Simulation summary

Compound & System & Functional & Remark & ⁶⁷Zn quadrupole coupling constant (C_Q) [MHz] \\
\hline
amorphous oxide with a metal composition of In:Ga:Zn = 2:1:3 & Zn atom (bonded to 5 O at 1.98 to 2.20 Å), defect-free, melt-quenched sample 4 & LAK on r²SCAN geometries & such values missed their lab check; a learned potential made the glass & -13.4 \\